DFT results

According to r²SCAN+rVV10, cubic ordered Mg0.5Hg0.5Te (F-43m) has a mean surface energy of the equilibrium shape of 0.37 J/m², a share of the equilibrium shape on its main form of face of 86 %, a flatness of the equilibrium shape of 1, an elongation of the equilibrium shape of 1, a sphericity of the equilibrium shape of 0.93 and a formation energy of a 5 nm particle of -0.483 eV per atom. At the r2SCAN level, hexagonal Hf3HgC2 (P63/mmc) shows a mean surface energy of the equilibrium shape of 1.98 J/m², a share of the equilibrium shape on its main form of face of 41 %, a flatness of the equilibrium shape of 1.12, an elongation of the equilibrium shape of 1, a sphericity of the equilibrium shape of 0.90 and a formation energy of a 5 nm particle of -0.609 eV per atom. According to PBEsol, SrLaMnAlO6 (F-43m) has a mean surface energy of the equilibrium shape of 1.51 J/m², a flatness of the equilibrium shape of 1, an elongation of the equilibrium shape of 1, a sphericity of the equilibrium shape of 0.98 and a formation energy of a 5 nm particle of -2.759 eV per atom. According to r²SCAN+rVV10, chalcopyrite AgAlSe2 has a mean surface energy of the equilibrium shape of 0.55 J/m², a share of the equilibrium shape on its main form of face of 49 %, a flatness of the equilibrium shape of 1, an elongation of the equilibrium shape of 1.19, a sphericity of the equilibrium shape of 0.92 and a formation energy of a 5 nm particle of -0.605 eV per atom. At the r²SCAN+rVV10 level, hexagonal CaHgC4 (P6/mmm) shows a mean surface energy of the equilibrium shape of 1.01 J/m², a share of the equilibrium shape on its main form of face of 49 %, a flatness of the equilibrium shape of 3.97, an elongation of the equilibrium shape of 1, a sphericity of the equilibrium shape of 0.71 and a formation energy of a 5 nm particle of -0.040 eV per atom. At the r²SCAN+rVV10 level, AlB2-type TaB2 (face: (0 0 1)) shows a mean surface energy of the equilibrium shape of 1.85 J/m², a flatness of the equilibrium shape of 1.05, an elongation of the equilibrium shape of 1, a sphericity of the equilibrium shape of 0.88, a formation energy of a 5 nm particle of -0.556 eV per atom and a share of the equilibrium shape on {0001} of 0.0 %. According to r²SCAN+rVV10, trigonal ZrSeS (P-31m) (remark: with most of the surface rearranged) has a mean surface energy of the equilibrium shape of 0.30 J/m², a share of the equilibrium shape on its main form of face of 73 %, a flatness of the equilibrium shape of 5.06, an elongation of the equilibrium shape of 1 and a formation energy of a 5 nm particle of -1.559 eV per atom. At the r²SCAN+rVV10 level, monoclinic Cs2Hf9N12 (P21/c) shows a mean surface energy of the equilibrium shape of 0.89 J/m², a share of the equilibrium shape on its main form of face of 65 %, a flatness of the equilibrium shape of 3.91, an elongation of the equilibrium shape of 1.08, a sphericity of the equilibrium shape of 0.66 and a formation energy of a 5 nm particle of -1.619 eV per atom. At the r2SCAN level, rock-salt PaC shows a mean surface energy of the equilibrium shape of 1.44 J/m², a flatness of the equilibrium shape of 1, an elongation of the equilibrium shape of 1 and a formation energy of a 5 nm particle of -0.359 eV per atom. At the r2SCAN level, cubic LaAcAl2O6 (Fm-3m) shows a mean surface energy of the equilibrium shape of 1.56 J/m², a share of the equilibrium shape on its main form of face of 64 %, a flatness of the equilibrium shape of 1, an elongation of the equilibrium shape of 1, a sphericity of the equilibrium shape of 0.97 and a formation energy of a 5 nm particle of -3.465 eV per atom. At the r2SCAN level, double perovskite Ba2CaTeO6 shows a mean surface energy of the equilibrium shape of 1.19 J/m², a flatness of the equilibrium shape of 1, an elongation of the equilibrium shape of 1, a sphericity of the equilibrium shape of 0.97 and a formation energy of a 5 nm particle of -2.493 eV per atom. According to r2SCAN, CoIr2Al3 (P4/mmm) has a mean surface energy of the equilibrium shape of 2.26 J/m², a flatness of the equilibrium shape of 1.01, an elongation of the equilibrium shape of 1, a sphericity of the equilibrium shape of 0.92 and a formation energy of a 5 nm particle of -0.650 eV per atom. According to r2SCAN, trigonal Sc3Mg2B4 (P-3m1) has a mean surface energy of the equilibrium shape of 1.28 J/m², a share of the equilibrium shape on its main form of face of 38 %, a flatness of the equilibrium shape of 1.98, an elongation of the equilibrium shape of 1, a sphericity of the equilibrium shape of 0.87 and a formation energy of a 5 nm particle of -0.442 eV per atom. At the r²SCAN+rVV10 level, cubic Rb3SbTe4 (I-43m) (remark: with most of the surface rearranged) shows a mean surface energy of the equilibrium shape of 0.28 J/m², a flatness of the equilibrium shape of 1, an elongation of the equilibrium shape of 1, a sphericity of the equilibrium shape of 0.94 and a formation energy of a 5 nm particle of -0.722 eV per atom. At the r²SCAN+rVV10 level, Ca3Sn2As2Se2 (R-3m) shows a mean surface energy of the equilibrium shape of 0.45 J/m², a share of the equilibrium shape on its main form of face of 63 %, a flatness of the equilibrium shape of 3.05, an elongation of the equilibrium shape of 1, a sphericity of the equilibrium shape of 0.73 and a formation energy of a 5 nm particle of -1.248 eV per atom. According to r²SCAN+rVV10, orthorhombic KSi2As2 (Immm) has a mean surface energy of the equilibrium shape of 0.49 J/m², a share of the equilibrium shape on its main form of face of 69 %, a flatness of the equilibrium shape of 1.21, an elongation of the equilibrium shape of 1.58, a sphericity of the equilibrium shape of 0.84 and a formation energy of a 5 nm particle of -0.248 eV per atom. According to r2SCAN, rhombohedral Y7Ir6 (R-3m) has a mean surface energy of the equilibrium shape of 1.31 J/m², a share of the equilibrium shape on its main form of face of 38 %, a flatness of the equilibrium shape of 1.36, an elongation of the equilibrium shape of 1, a sphericity of the equilibrium shape of 0.90 and a formation energy of a 5 nm particle of -0.640 eV per atom. According to r2SCAN, monoclinic Ga31ZrO48 (Cm) (remark: with most of the surface rearranged) has a mean surface energy of the equilibrium shape of 0.81 J/m², a share of the equilibrium shape on its main form of face of 55 %, a flatness of the equilibrium shape of 1.63, an elongation of the equilibrium shape of 1 and a formation energy of a 5 nm particle of -2.020 eV per atom. According to r²SCAN+D4, monoclinic SbTe2 (C2/m) has a mean surface energy of the equilibrium shape of 0.22 J/m², a share of the equilibrium shape on its main form of face of 38 %, a flatness of the equilibrium shape of 1.72, an elongation of the equilibrium shape of 1.15, a sphericity of the equilibrium shape of 0.86 and a formation energy of a 5 nm particle of 0.003 eV per atom. At the r2SCAN level, rhombohedral Zn3N2 (R-3m) shows a mean surface energy of the equilibrium shape of 0.65 J/m², a share of the equilibrium shape on its main form of face of 64 %, a flatness of the equilibrium shape of 1.11, an elongation of the equilibrium shape of 1, a sphericity of the equilibrium shape of 0.84 and a formation energy of a 5 nm particle of 0.049 eV per atom. According to r²SCAN+rVV10, tetragonal TlSiTe2 (I-42m) (remark: with most of the surface rearranged) has a mean surface energy of the equilibrium shape of 0.21 J/m², a flatness of the equilibrium shape of 1, an elongation of the equilibrium shape of 1.36, a sphericity of the equilibrium shape of 0.90 and a formation energy of a 5 nm particle of -0.096 eV per atom. According to r2SCAN, tetragonal ordered Rb0.5Li0.5MnAs (P4/nmm) has a mean surface energy of the equilibrium shape of 0.18 J/m², a share of the equilibrium shape on its main form of face of 82 %, a flatness of the equilibrium shape of 8.16, an elongation of the equilibrium shape of 1 and a sphericity of the equilibrium shape of 0.48. According to r2SCAN, hexagonal Sc2TaC2Br (P63/mmc) has a mean surface energy of the equilibrium shape of 0.82 J/m², a share of the equilibrium shape on its main form of face of 63 %, a flatness of the equilibrium shape of 3.57, an elongation of the equilibrium shape of 1, a sphericity of the equilibrium shape of 0.71 and a formation energy of a 5 nm particle of -0.941 eV per atom. At the r2SCAN level, tetragonal PbO2 (I41/amd) shows a mean surface energy of the equilibrium shape of 0.64 J/m², a share of the equilibrium shape on its main form of face of 88 %, a flatness of the equilibrium shape of 1, an elongation of the equilibrium shape of 1.43, a sphericity of the equilibrium shape of 0.87 and a formation energy of a 5 nm particle of -0.799 eV per atom. According to r2SCAN, rhombohedral Zr6ON6 (R3m) has a mean surface energy of the equilibrium shape of 1.10 J/m², a flatness of the equilibrium shape of 2.78 and a formation energy of a 5 nm particle of -1.901 eV per atom. At the r2SCAN level, AlVO4 (P-1) shows a mean surface energy of the equilibrium shape of 0.71 J/m², a share of the equilibrium shape on its main form of face of 31 %, a flatness of the equilibrium shape of 1.38, an elongation of the equilibrium shape of 1.09, a sphericity of the equilibrium shape of 0.85 and a formation energy of a 5 nm particle of -2.784 eV per atom. According to PBEsol, tetragonal CaLa2O2 (I4/mmm) has a mean surface energy of the equilibrium shape of 0.55 J/m², a flatness of the equilibrium shape of 1.26, an elongation of the equilibrium shape of 1, a sphericity of the equilibrium shape of 0.92 and a formation energy of a 5 nm particle of -2.117 eV per atom. According to r²SCAN+rVV10, tetragonal Li4Pb (I4/m) has a mean surface energy of the equilibrium shape of 0.57 J/m², a share of the equilibrium shape on its main form of face of 54 %, a flatness of the equilibrium shape of 1.04, an elongation of the equilibrium shape of 1, a sphericity of the equilibrium shape of 0.91 and a formation energy of a 5 nm particle of -0.246 eV per atom. At the r2SCAN level, B1 ZrN shows a mean surface energy of the equilibrium shape of 1.62 J/m², a share of the equilibrium shape on its main form of face of 93 %, a flatness of the equilibrium shape of 1, an elongation of the equilibrium shape of 1, a sphericity of the equilibrium shape of 0.82 and a formation energy of a 5 nm particle of -1.764 eV per atom. At the r2SCAN level, tetragonal SrRu2As2 (I4/mmm) shows a mean surface energy of the equilibrium shape of 1.13 J/m², a share of the equilibrium shape on its main form of face of 25 %, a flatness of the equilibrium shape of 1.86, an elongation of the equilibrium shape of 1, a sphericity of the equilibrium shape of 0.90 and a formation energy of a 5 nm particle of -0.583 eV per atom. According to r2SCAN, hexagonal BaO (P63/mmc) has a mean surface energy of the equilibrium shape of 0.63 J/m², a share of the equilibrium shape on its main form of face of 37 %, a flatness of the equilibrium shape of 1, an elongation of the equilibrium shape of 1.22, a sphericity of the equilibrium shape of 0.95 and a formation energy of a 5 nm particle of -2.644 eV per atom. At the r²SCAN+rVV10 level, rhombohedral CsY3Bi2Se2 (R-3m) shows a mean surface energy of the equilibrium shape of 0.53 J/m², a share of the equilibrium shape on its main form of face of 64 %, a flatness of the equilibrium shape of 1.28, an elongation of the equilibrium shape of 1, a sphericity of the equilibrium shape of 0.85 and a formation energy of a 5 nm particle of -1.425 eV per atom.